At the PBE0-D3(BJ)//ωB97X-D3(BJ) level, the gas-phase ligand exchange Mo(CH2CHCH2)Cp(CO)2 + Zn(C2H5)2 → Mo(C2H5)Cp(CO)2 + Zn(CH2CHCH2)(C2H5) (remark: not checked against measurements) shows a heat of reaction ΔH at 298 K of 99.4 kJ mol⁻¹.
At the PW6B95-D3(BJ)//ωB97X-D3(BJ) level, the insertion channel of the gas-phase SiCl2 + SnCl4 reaction leading to Sn(SiCl3)Cl3 shows a heat of reaction ΔH at 298 K of -182.3 kJ mol⁻¹.
According to ωB97M-V//ωB97X-D3(BJ), the gas-phase protolysis SnCl4 + HI → SnCl3I + HCl has a heat of reaction ΔH at 298 K of -21.2 kJ mol⁻¹, a ΔrG(100 °C, 1 bar) of -24.1 kJ mol⁻¹, a ΔrG(200 °C, 1 bar) of -24.6 kJ mol⁻¹, a ΔrG(300 °C, 1 bar) of -25.1 kJ mol⁻¹ and a ΔrG(400 °C, 1 bar) of -25.5 kJ mol⁻¹.
At the RPBE//PBE0-D3(BJ) level, the gas-phase reaction Ni(Me-amd)2 → NiH(Me-amd) + CH3NC(CH3)NCH2 (Me-amd: N,N'-dimethylacetamidinate) (remark: not checked against measurements; a ground state's spin is unsure) shows a ΔH_rxn at 298 K of 245.0 kJ mol⁻¹.
At the PBE0-D3(BJ) level, the gas-phase reaction AlMe2Cl + H2O → AlMe2(OH) + HCl (remark: not checked against measurements) shows a heat of reaction at 298 K (ΔH, negative if exothermic) of 34.3 kJ mol⁻¹ and a ΔS(298 K, 1 bar) for the reaction of -1 J/(mol K).
At the CCSD(T)//ωB97X-D3(BJ) level, the gas-phase oxidative addition Rh(EtCp) + HCl → RhH(EtCp)Cl (remark: the same calculation in ωB97M-V missed its lab check on transition metals' reaction enthalpies) shows a heat of reaction ΔH at 298 K of -223.9 kJ mol⁻¹.
According to CCSD(T)//ωB97X-D3(BJ), the gas-phase ligand-exchange reaction IrCl(CO)3 + BH3 → IrH(CO)3 + BH2Cl (remark: not checked against measurements) has a heat of reaction ΔH at 298 K of -25.9 kJ mol⁻¹.
According to r2SCAN-D4//ωB97X-D3(BJ), the gas-phase protolysis Cu(acac)2 + N2H4 → Cu(NH2NH)(acac) + Hacac (Hacac: acetylacetone (enol), acac: acetylacetonate) (remark: the same calculation in ωB97M-V missed its lab check on transition metals' reaction enthalpies) has a heat of reaction ΔH at 298 K of 77.1 kJ mol⁻¹.
At the r2SCAN-D4//ωB97X-D3(BJ) level, the gas-phase ligand exchange MoF6 + Si2H6 → MoHF5 + SiH3SiH2F (remark: not checked against measurements) shows a heat of reaction ΔH at 298 K of 24.6 kJ mol⁻¹.
At the ωB97M-V//ωB97X-D3(BJ) level, the gas-phase reaction MoCl5 + cyclo[NHSiH2NHSiH2] → Mo(cyclo[NSiH2NHSiH2])Cl4 + HCl (second reactant: a molecular model of a silazane ring of two Si; surface modeled: silicon nitride) (remark: not checked against measurements; a structure keeps a stray imaginary mode) shows a heat of reaction ΔH at 298 K of -55.8 kJ mol⁻¹, a ΔrG(100 °C, 1 bar) of -44.6 kJ mol⁻¹, a ΔrG(200 °C, 1 bar) of -41.0 kJ mol⁻¹, a ΔrG(300 °C, 1 bar) of -37.4 kJ mol⁻¹ and a ΔrG(400 °C, 1 bar) of -33.8 kJ mol⁻¹.
At the r2SCAN-D4//PBE0-D3(BJ) level, the gas-phase reaction CrCp2 + NH3 → CrCp(NH2) + CpH (remark: not checked against measurements; a ground state's spin is unsure) shows a heat of reaction at 298 K (ΔH, negative if exothermic) of 136.2 kJ mol⁻¹.
According to PBE0-D3(BJ), the gas-phase reaction ZrCl3(O2CH) → ZrHCl3 + CO2 (remark: not checked against measurements) has a heat of reaction at 298 K (ΔH, negative if exothermic) of 176.6 kJ mol⁻¹ and a ΔS(298 K, 1 bar) for the reaction of 142 J/(mol K).
At the PW6B95-D3(BJ)//ωB97X-D3(BJ) level, the gas-phase reaction Hf(CH3)2Cp2 + cyclo[NHSiH2NHSiH2] → Hf(cyclo[NSiH2NHSiH2])(CH3)2Cp + CpH (second reactant: a molecular model of a silazane ring of two Si; surface modeled: silicon nitride) (remark: not checked against measurements; a structure keeps a stray imaginary mode) shows a heat of reaction ΔH at 298 K of 67.0 kJ mol⁻¹.
At the PBE0-D3(BJ) level, the gas-phase reaction Al(N(CH3)2)Br2 → AlHBr2 + CH3NCH2 (remark: not checked against measurements) shows a ΔH_rxn at 298 K of 193.4 kJ mol⁻¹ and a reaction entropy change, ΔSr, at 298 K and 1 bar of 172 J/(mol K).
According to CCSD(T)//ωB97X-D3(BJ), the insertion channel of the gas-phase SiCl2 + BCl3 reaction leading to BCl2SiCl3 has a heat of reaction ΔH at 298 K of -145.2 kJ mol⁻¹.
At the PBE0-D3(BJ) level, the gas-phase reaction Cu(acac)2 + H2 → CuH(acac) + Hacac (acac: acetylacetonato) (remark: not checked against measurements) shows a heat of reaction at 298 K (ΔH, negative if exothermic) of 129.8 kJ mol⁻¹ and a ΔS(298 K, 1 bar) for the reaction of 85 J/(mol K).
According to ωB97M-V//ωB97X-D3(BJ), the gas-phase reaction MoOCl4 + SiF(OH)(OSiH3)2 → MoO(OSiF(OSiH3)2)Cl3 + HCl (second reactant: a molecular model of a silanol beside a fluoride; surface modeled: silica) (remark: not checked against measurements) has a heat of reaction ΔH at 298 K of -27.0 kJ mol⁻¹, a ΔrG(100 °C, 1 bar) of -3.9 kJ mol⁻¹, a ΔrG(200 °C, 1 bar) of 2.2 kJ mol⁻¹, a ΔrG(300 °C, 1 bar) of 8.3 kJ mol⁻¹ and a ΔrG(400 °C, 1 bar) of 14.3 kJ mol⁻¹.
At the PBE0-D3(BJ) level, the gas-phase reaction BH2(NEt2) → BH3 + EtN=CHMe (remark: not checked against measurements) shows a heat of reaction at 298 K (ΔH, negative if exothermic) of 247.3 kJ mol⁻¹ and a ΔS(298 K, 1 bar) for the reaction of 165 J/(mol K).
At the PBE0-D3(BJ) level, the gas-phase reaction Mg(NEtMe)2 + NH3 → Mg(NH2)(NEtMe) + HNEtMe (remark: not checked against measurements) shows a heat of reaction at 298 K (ΔH, negative if exothermic) of 0.8 kJ mol⁻¹ and a ΔS(298 K, 1 bar) for the reaction of 43 J/(mol K).
According to PW6B95-D3(BJ)//ωB97X-D3(BJ), the gas-phase ligand-exchange reaction MoO2F2 + Si2H6 → MoH(O)2F + SiH3SiH2F (remark: not checked against measurements) has a heat of reaction ΔH at 298 K of 9.3 kJ mol⁻¹.
According to r2SCAN-D4//ωB97X-D3(BJ), the homogeneous gas-phase silylation step Al(CH3)2Cl + SiH4 → Al(SiH3)(CH3)2 + HCl (remark: not checked against measurements) has a heat of reaction ΔH at 298 K of 172.1 kJ mol⁻¹.
According to PBE0-D3(BJ), the gas-phase reaction SiH3Me + H2O → SiH2Me(OH) + H2 has a heat of reaction at 298 K (ΔH, negative if exothermic) of -71.8 kJ mol⁻¹ and a ΔS(298 K, 1 bar) for the reaction of -18 J/(mol K).
According to rev-vdW-DF2//PBE0-D3(BJ), the gas-phase reaction Al(N(CH3)2)2(hfac) → Al(N(CH3)2)2 + hfac (hfac: hexafluoroacetylacetonate) (remark: not checked against measurements) has a ΔH_rxn at 298 K of 550.3 kJ mol⁻¹.
At the PBE0-D3(BJ)//ωB97X-D3(BJ) level, the gas-phase ligand-exchange reaction TaF5 + SiH2I2 → TaF4I + SiH2FI (remark: not checked against measurements) shows a heat of reaction ΔH at 298 K of -1.4 kJ mol⁻¹.
At the r2SCAN-D4//ωB97X-D3(BJ) level, the gas-phase protolysis Ir(EtCp)(chd) + HCl → Ir(chd)Cl + EtCpH (EtCpH: 1-ethylcyclopentadiene, chd: 1,3-cyclohexadiene) (remark: the same calculation in ωB97M-V missed its lab check on transition metals' reaction enthalpies) shows a heat of reaction ΔH at 298 K of 88.4 kJ mol⁻¹.
At the r2SCAN+rVV10//PBE0-D3(BJ) level, the gas-phase reaction Mo((CH3)3CN)2Cl2 → Mo(CH3C(CH3)N)((CH3)3CN)Cl2 + CH3 (remark: not checked against measurements) shows a ΔH_rxn at 298 K of 235.6 kJ mol⁻¹.
At the r2SCAN-D4//PBE0-D3(BJ) level, the gas-phase reaction GaMe2(OMe) → GaHMe2 + HCHO (remark: not checked against measurements) shows a heat of reaction at 298 K (ΔH, negative if exothermic) of 163.7 kJ mol⁻¹.
At the r2SCAN-D4//PBE0-D3(BJ) level, the gas-phase reaction Al(N(CH3)2)2Cp → Al(N(CH3)2)2 + Cp (remark: not checked against measurements) shows a ΔH_rxn at 298 K of 301.0 kJ mol⁻¹.
According to ωB97M-V//ωB97X-D3(BJ), the gas-phase ligand-exchange reaction WO2Cl2 + Zn(C2H5)2 → WO2(C2H5)Cl + Zn(C2H5)Cl (remark: not checked against measurements) has a heat of reaction ΔH at 298 K of -56.1 kJ mol⁻¹, a ΔrG(100 °C, 1 bar) of -58.1 kJ mol⁻¹, a ΔrG(200 °C, 1 bar) of -58.6 kJ mol⁻¹, a ΔrG(300 °C, 1 bar) of -59.2 kJ mol⁻¹ and a ΔrG(400 °C, 1 bar) of -59.9 kJ mol⁻¹.
At the PBE0-D3(BJ) level, the gas-phase reaction Nb(NtBu)(NEt2)3 + HF → Nb(NtBu)F(NEt2)2 + HNEt2 (remark: not checked against measurements) shows a heat of reaction at 298 K (ΔH, negative if exothermic) of -94.4 kJ mol⁻¹ and a ΔS(298 K, 1 bar) for the reaction of 52 J/(mol K).
According to PW6B95-D3(BJ)//ωB97X-D3(BJ), the gas-phase oxidative addition Ir(C2H4)(acac) + NH3 → IrH(C2H4)(acac)(NH2) (acac: acetylacetonate) (remark: the same calculation in ωB97M-V missed its lab check on transition metals' reaction enthalpies) has a heat of reaction ΔH at 298 K of -109.4 kJ mol⁻¹.
According to r2SCAN-D4//ωB97X-D3(BJ), the gas-phase oxidative addition of CH3CH2I to Ni(CO)3 to form Ni(C2H5)I(CO)3 (remark: the same calculation in ωB97M-V missed its lab check on transition metals' reaction enthalpies; the path may end in a higher isomer of the product) has a heat of reaction ΔH at 298 K of -21.9 kJ mol⁻¹.